Simulation summary

At the DFT (r2SCAN) level, In4FeMg in Pmma, No. 51 shows a mean Bader basin volume (Mg) of 9.5 Å³, a mean Bader basin volume (Fe) of 17.4 Å³ and a mean Bader basin volume (In) of 26.4 Å³. At the DFT (r2SCAN) level, Ti6C5O in C2/m shows a mean Bader basin volume (Ti) of 7.8 Å³, a mean Bader basin volume (C) of 12.6 Å³ and a mean Bader basin volume (O) of 10.8 Å³. According to DFT (r2SCAN), AuPt6Fe2 in C2/m, No. 12 has a mean Bader basin volume (Fe) of 9.8 Å³, a mean Bader basin volume (Pt) of 16.5 Å³ and a mean Bader basin volume (Au) of 16.5 Å³. At the DFT (r2SCAN) level, AlIrMnTi in I-4m2, No. 119 shows a mean Bader basin volume (Ti) of 9.5 Å³, a mean Bader basin volume (Mn) of 13.3 Å³, a mean Bader basin volume (Ir) of 27.7 Å³ and a mean Bader basin volume (Al) of 7.1 Å³. According to r2SCAN+U, Cs3PuNb2O8 in P-3m1 has a mean Bader basin volume (Cs) of 35.3 Å³, a mean Bader basin volume (Pu) of 18.7 Å³, a mean Bader basin volume (Nb) of 11.5 Å³ and a mean Bader basin volume (O) of 18.7 Å³. According to DFT (r2SCAN), AuMgY4 in F-43m, No. 216 has a mean Bader basin volume (Y) of 23.9 Å³, a mean Bader basin volume (Mg) of 33.6 Å³ and a mean Bader basin volume (Au) of 40.0 Å³. At the r2SCAN+rVV10 level, PbBaSiS4 in P21/m, No. 11 shows a mean Bader basin volume (Ba) of 26.9 Å³, a mean Bader basin volume (Pb) of 23.8 Å³, a mean Bader basin volume (Si) of 5.4 Å³ and a mean Bader basin volume (S) of 30.4 Å³. According to DFT (r2SCAN), AlFeMn2 in Pmmm, No. 47 has a mean Bader basin volume (Mn) of 13.9 Å³, a mean Bader basin volume (Fe) of 14.9 Å³ and a mean Bader basin volume (Al) of 10.3 Å³. According to DFT (r2SCAN), NiNb3Si3 in C2/m, No. 12 has a mean Bader basin volume (Nb) of 14.5 Å³, a mean Bader basin volume (Ni) of 12.9 Å³ and a mean Bader basin volume (Si) of 15.1 Å³. At the DFT (r2SCAN) level, IrCaGe2 in Cmcm, No. 63 shows a mean Bader basin volume (Ca) of 13.4 Å³, a mean Bader basin volume (Ir) of 23.3 Å³ and a mean Bader basin volume (Ge) of 19.7 Å³. According to DFT (r2SCAN), SnFe2Y6 in Immm, No. 71 has a mean Bader basin volume (Y) of 22.1 Å³, a mean Bader basin volume (Fe) of 29.3 Å³ and a mean Bader basin volume (Sn) of 46.9 Å³. According to DFT (r2SCAN), Fe5MnV6 in Immm, No. 71 has a mean Bader basin volume (V) of 11.0 Å³, a mean Bader basin volume (Mn) of 14.6 Å³ and a mean Bader basin volume (Fe) of 14.9 Å³. According to DFT (r2SCAN), NiNbGe2 in P4/nmm, No. 129 has a mean Bader basin volume (Nb) of 14.4 Å³, a mean Bader basin volume (Ni) of 11.8 Å³ and a mean Bader basin volume (Ge) of 16.6 Å³. At the r2SCAN+rVV10 level, Sc5Te6 in C2/m, No. 12 shows a mean Bader basin volume (Sc) of 12.2 Å³ and a mean Bader basin volume (Te) of 39.1 Å³. At the DFT (r2SCAN) level, HfScCa2As4 in P2/m, No. 10 shows a mean Bader basin volume (Ca) of 13.8 Å³, a mean Bader basin volume (Sc) of 11.2 Å³, a mean Bader basin volume (Hf) of 14.3 Å³ and a mean Bader basin volume (As) of 32.8 Å³. According to r2SCAN+rVV10, Bi2SnSr2 in P4/mbm, No. 127 has a mean Bader basin volume (Sr) of 21.6 Å³, a mean Bader basin volume (Sn) of 42.3 Å³ and a mean Bader basin volume (Bi) of 42.8 Å³. At the r2SCAN+U level, K3PuO4(OH)2·2H2O in P21/c, No. 14 shows a mean Bader basin volume (K) of 19.1 Å³, a mean Bader basin volume (Pu) of 13.4 Å³, a mean Bader basin volume (O) of 16.9 Å³ and a mean Bader basin volume (H) of 1.8 Å³. At the r2SCAN+rVV10 level, GaBa5I5 in C2/m, No. 12 shows a mean Bader basin volume (Ba) of 32.0 Å³, a mean Bader basin volume (Ga) of 58.4 Å³ and a mean Bader basin volume (I) of 57.2 Å³. At the DFT (r2SCAN) level, Ca3PdAu2Sn3 in P-62m shows a mean Bader basin volume (Ca) of 13.9 Å³, a mean Bader basin volume (Pd) of 22.6 Å³, a mean Bader basin volume (Au) of 31.8 Å³ and a mean Bader basin volume (Sn) of 26.9 Å³. At the DFT (r2SCAN) level, Zn2Pt3Mg in P4/mmm, No. 123 shows a mean Bader basin volume (Mg) of 5.2 Å³, a mean Bader basin volume (Pt) of 20.7 Å³ and a mean Bader basin volume (Zn) of 10.1 Å³. At the DFT (r2SCAN) level, Zn10CuPt6 in P-31m, No. 162 shows a mean Bader basin volume (Pt) of 19.9 Å³, a mean Bader basin volume (Cu) of 12.8 Å³ and a mean Bader basin volume (Zn) of 11.5 Å³. At the DFT (r2SCAN) level, Ga4PdNi3Y2 in P-4m2, No. 115 shows a mean Bader basin volume (Y) of 15.4 Å³, a mean Bader basin volume (Ni) of 16.3 Å³, a mean Bader basin volume (Pd) of 20.4 Å³ and a mean Bader basin volume (Ga) of 16.2 Å³. At the r2SCAN+rVV10 level, Mg(ClO3)2·2H2O in P21/c shows a mean Bader basin volume (Mg) of 4.6 Å³, a mean Bader basin volume (H) of 1.9 Å³, a mean Bader basin volume (Cl) of 10.9 Å³ and a mean Bader basin volume (O) of 15.8 Å³. According to DFT (r2SCAN), Cu3NiS4 in I-42m has a mean Bader basin volume (Cu) of 12.6 Å³, a mean Bader basin volume (Ni) of 11.8 Å³ and a mean Bader basin volume (S) of 21.7 Å³. At the DFT (r2SCAN) level, Co3Si in Pmmn, No. 59 shows a mean Bader basin volume (Co) of 10.3 Å³ and a mean Bader basin volume (Si) of 11.3 Å³. At the DFT (r2SCAN) level, Ag3In(PO4)2 in C2/m shows a mean Bader basin volume (Ag) of 18.3 Å³, a mean Bader basin volume (In) of 11.1 Å³, a mean Bader basin volume (P) of 2.8 Å³ and a mean Bader basin volume (O) of 13.2 Å³. According to DFT (r2SCAN), Au11MgSr in C2/m, No. 12 has a mean Bader basin volume (Sr) of 18.1 Å³, a mean Bader basin volume (Mg) of 5.3 Å³ and a mean Bader basin volume (Au) of 20.7 Å³. At the DFT (r2SCAN) level, La2Ni8P in Amm2 shows a mean Bader basin volume (La) of 19.2 Å³, a mean Bader basin volume (Ni) of 13.1 Å³ and a mean Bader basin volume (P) of 15.7 Å³. At the DFT (r2SCAN) level, CuIr4La2Ge3 in P-4m2, No. 115 shows a mean Bader basin volume (La) of 20.0 Å³, a mean Bader basin volume (Ir) of 21.9 Å³, a mean Bader basin volume (Cu) of 12.7 Å³ and a mean Bader basin volume (Ge) of 14.6 Å³. According to DFT (r2SCAN), AlZnPd4Hf2 in P-3m1, No. 164 has a mean Bader basin volume (Hf) of 14.1 Å³, a mean Bader basin volume (Pd) of 21.1 Å³, a mean Bader basin volume (Zn) of 13.4 Å³ and a mean Bader basin volume (Al) of 8.2 Å³. At the DFT (r2SCAN) level, Ni3Ca2P4 in P-4m2, No. 115 shows a mean Bader basin volume (Ca) of 12.0 Å³, a mean Bader basin volume (Ni) of 12.4 Å³ and a mean Bader basin volume (P) of 19.1 Å³. According to r2SCAN+rVV10, ScBaSe2 in R-3m, No. 166 has a mean Bader basin volume (Ba) of 27.2 Å³, a mean Bader basin volume (Sc) of 11.9 Å³ and a mean Bader basin volume (Se) of 33.2 Å³.